DFT results

a single Mo adatom on one layer of pseudomorphic Co on Ru(0001) was studied in PBEsol (remark: not checked against measurements; the adatom is metastable, as it's lower once it enters or rearranges the surface; it may sink or react before it hops; it's partly embedded in the top layer; the added element's arrangement is assumed), where its hopping diffusion barrier E_hop along the lowest-barrier direction equals 0.706 eV and its barrier for replacement of a surface-layer atom by the adatom (exchange process) equals 0.697 eV.
Within r2SCAN+rVV10, the band of the antisymmetric C-H stretch of CH3 bonded to In (4 modes per cell) at the reacting site after the step O-H* + InMe3 → O-InMe2* + CH4 on α-cristobalite SiO2(101) with a single-silanol density of 4.9 nm⁻² (supercell cross-section 1.6 nm²) (remark: the product may have lower forms) is found to have a bond length averaged over the stretching bonds of 1.091 Å and an interatomic force constant along the bond axis, from the Cartesian Hessian of 30.9 eV/Å².
Within HSE06 on r2SCAN geometries, an O atom (bonded to 3 In and 1 Zn at 2.08 to 2.25 Å) in amorphous mixed oxide of indium, gallium and zinc in the atomic proportions 2:1:1 (quenched sample no. 4, free of defects) (remark: such values missed their lab check; a learned potential made the glass) is found to have a ¹⁷O quadrupole coupling constant (C_Q) of -2.82 MHz.
A boron interstitial in rutile magnesium fluoride (at the chemical-potential limit giving the lowest formation energy, Δμ(B) = 0 eV (elemental reference)) was studied in r2SCAN with HSE06 band edges (remark: a lower state may be missing; an unsure finite-size correction; not checked against measurements), where its ΔE_f(q = +3) with the Fermi energy at the VBM equals -11.01 eV, its ΔE_f(q = +2) with the Fermi energy at the VBM equals -5.56 eV, its ΔE_f(q = -3) with the Fermi energy at the VBM equals 34.60 eV and its ΔH_f (E_F = E_VBM + E_g/2) equals 3.19 eV.
gaseous MoCl2(NMe2) (name: dichloro(dimethylamido)molybdenum) was studied in ωB97M-V//ωB97X-D3(BJ), where its cation relaxation energy (E_relaxed − E_neutral geometry) equals -0.51 eV and its E(anion//anion) − E(anion//neutral) equals -0.46 eV.
Within RPBE//rev-vdW-DF2, the reaction Mo(Cp)* → Mo(cyclo[CCHCHCHCH])* + H* on Si-terminated tetragonal MoSi2(112) (remark: this method puts whole depositions too far uphill) is found to have a reaction energy with each species adsorbed separately of 0.18 eV.
Within r2SCAN-D4//ωB97X-D3(BJ), the gas-phase reaction HfCpCl3 + cyclo[CH2SiH2CH2SiH2] → Hf(CH2SiH2CH2SiH2(cyclo[CHCHCHCHCH]))Cl3 (second reactant: a molecular model of a carbosilane ring of two Si; surface modeled: a low-k organosilicate) (remark: not checked against measurements; the new group bends back onto the metal, which a surface may not allow) is found to have a heat of reaction ΔH at 298 K of 67.8 kJ mol⁻¹.
Within PBEsol on rescaled r2SCAN geometries, a self-supporting film (orientation (100), thickness 0.61 nm) of Al3Sc (scandium trialuminide) [Pm-3m] (3-atomic-layer slab with two Al-terminated surfaces) is found to have a Fermi-level DOS per atom of 0.640 states/(eV atom).
the Σ17 (223)[1-10] symmetric tilt grain boundary in fluorite NiSi2 was studied in LAK + Landauer transport (remark: the same calculation in r2SCAN missed its lab check on pure metals' clean boundaries; a lower structure may exist; may depend on the cell's size), where its resistance-area product equals 4.43 fΩ m², its ⟨R⟩, average electron reflection probability equals 70.7 % and its Landauer conductance per unit area equals 0.1597 ×10¹⁵ S/m².
a substitutional tin impurity on a host site 2.2 Å below the stepped (211) face of iridium was studied in rev-vdW-DF2, where its height of Sn relative to the top atomic plane of the clean surface equals -2.24 Å, its displacement Δr of Sn from its nominal lattice site equals 0.01 Å, its Sn–Ir NN distance equals 2.68 Å, its net Bader charge of Sn equals 1.10 e and its Δr_max (host atoms) equals 0.08 Å.
the gas-phase dissociative ionization e⁻ + RhS2 → RhS + S⁺ + 2 e⁻ was studied in r2SCAN-D4//ωB97X-D3(BJ) (remark: not checked against measurements; a ground state's spin is unsure; a species has a lower, rearranged form), where its thermodynamic threshold (T = 0 K) equals 14.14 eV.
Within r2SCAN-D4//PBE0-D3(BJ), the gas-phase reaction WO2F2 + SiH4 → WO2HF + SiH3F (remark: not checked against measurements) is found to have a heat of reaction at 298 K (ΔH, negative if exothermic) of 17.9 kJ mol⁻¹.
Within ωB97M-V//PBE0-D3(BJ), the gas-phase reaction AlCl3(PMe3) → AlCl3 + PMe3 (remark: this method missed its lab check) is found to have a ΔH_diss(298 K) of the bond of 147.6 kJ mol⁻¹, a Δ_rG (298 K, 1 bar) of 101 kJ mol⁻¹, a Δ_rG (500 K, 1 bar) of 66 kJ mol⁻¹ and a Δ_rG (700 K, 1 bar) of 32 kJ mol⁻¹.
Within HSE06 on r2SCAN geometries, a Zn atom (bonded to 4 O; to 5 O without the defect; 1.85 Å from the defect) at an O vacancy (charge 0; the missing O was bonded to 2 In, 1 Ga and 1 Zn; nearest metals Zn at 1.8 Å, Ga at 1.9 Å, In at 2.6 Å, In at 2.6 Å and Ga at 3.3 Å) in low-density non-crystalline InGaZnO4 (mass density 4.75 g/cm³) (remark: such values missed their lab check; a learned potential made the glass) is found to have a ⁶⁷Zn quadrupolar coupling constant C_Q of 16.6 MHz.
An yttrium substitutional on hafnium in ordered Hf0.5Zr0.5O2 [Pc] (polar orthorhombic phase, Hf and Zr in alternate (001) planes, charge -1, atom: O with 1 Zr at 2.06 Å, 1 Hf at 2.07 Å and 1 Y at 2.16 Å, 2.2 Å from the defect) was studied in PBEsol ΔSCF on r2SCAN geometries (remark: such values missed their lab check), where its O 1s core-level shift relative to the same site in the perfect crystal equals -0.39 eV and its O 1s core-level binding energy shift relative to the average over O sites in the perfect crystal equals -0.61 eV.
Within r2SCAN, an O vacancy occupied by a single H atom in amorphous In-Ga-Zn-O (In:Ga:Zn = 1:1:4) (q = +1, d(H–Zn) = 1.86, 1.90 Å, d(H–In) = 1.90 Å, nearest H···O = 2.46 Å) (remark: a learned potential made the glass; this method's wavenumbers just missed their lab check) is found to have a highest H vibrational frequency in the harmonic approximation of 1420 cm^-1 and a H Bader charge of -0.47 e.
gaseous WFCl3⁻ (quartet, anion of: trichlorofluorotungsten) was studied in ωB97X-D3(BJ), where its zero point energy (ZPE) equals 0.138 eV, its ω_min (harmonic) equals 55 cm^-1 and its highest harmonic frequency equals 587 cm^-1.
Ni/Si-terminated NiSi(111) with additional Ni adatoms on top (cell cross-section 1.16 nm^2) was studied in r2SCAN+rVV10//rev-vdW-DF2 (remark: not checked against measurements; the surface itself rearranges; at best metastable in rev-vdW-DF2; may include the slab's own magnetism; may be far too high, as forms that rebuild the surface were set aside), where its average formation energy per adsorbate at a coverage of 18.1 nm⁻², relative to bulk Ni equals 0.03 eV and its average formation energy per adsorbate at a coverage of 23.3 nm⁻², relative to bulk Ni equals 0.10 eV.
Within HSE06 on r2SCAN geometries, In2O3 (Ia-3) with Sn on 6.25% of the In sites (1.9×10²¹ cm⁻³) (periodic array of neutral dopants, site beside 6 O, at the undoped r2SCAN lattice, site symmetry -3, no spin-orbit coupling) (remark: not checked against measurements; another form is close in energy, and other methods may prefer it) is found to have a height of the Fermi level above the conduction band bottom of 1.775 eV.
H2O2 adsorption on Si0.5Ge0.5(100), each dimer OH-terminated at Si and H-terminated at Ge, in an alternating (zigzag) arrangement along the row (undissociated, 0.82 molecules/nm²) was studied in r2SCAN+rVV10 (remark: not checked against measurements; one random arrangement of the alloy; at best metastable, as a reacted form is lower in r2SCAN+rVV10), where its energy of adsorption, negative when adsorption is favorable equals -0.70 eV.
A boron substitutional on gallium complexed with a hydrogen interstitial in GaAs (gallium arsenide) (net charge -1 e) was studied in r2SCAN, where its Bader charge of one As atom 5.3 Å from the defect center equals -0.67 e.
[VO2(C2H4NO2)(H2O)](aq) (trigonal bipyramidal, singlet, ligand bound by 1 amine N and 1 carboxyl O; ligand, in any protonation state: glycinate) was studied in B3LYP-D4/C-PCM with 12 explicit outer waters, where its mean length of the V–O bonds to the ligand's carboxyl donors equals 2.007 Å, its mean coordination bond length ⟨V–N(amine)⟩ equals 2.113 Å, its average V–O(oxo) bond length equals 1.617 Å, its V–water bond distance (avg.) equals 1.988 Å, its number of hydrogen bonds accepted from the solute by outer-shell water molecules equals 3 and its number of H-bonds accepted by the solute from the outer waters equals 5.
The reaction B-N + H2 → B-H + H-N of one molecule with one B-N bond in amorphous sp² network of BN (precursor complex for attack at the B of one BN3 unit, on a typical 1.46 Å bond whose leaving N is shared by 3 B at 119° and 129° to it) was studied in r2SCAN+rVV10 (remark: the glass is a bond-switching model), where its Bader charge on the attacked B atom equals 2.26 e, its net Bader charge on the departing N equals -2.28 e, its QTAIM charge of the molecule's attacking H atom equals -0.03 e and its q_Bader(transferred H) equals 0.02 e.
Within LDA, the perovskite polymorph of SrSnO3 ((001) thin film at a biaxial misfit strain of +1%, Pnma symmetry, a ≤ b in pseudocubic notation) (remark: the same calculation in PBEsol on the r2SCAN+rVV10 structure missed its lab check) is found to have an a-axis high-frequency permittivity ε_∞ of 4.44, a high-frequency dielectric constant along b of 4.44 and an optical dielectric constant along the c axis of 4.38.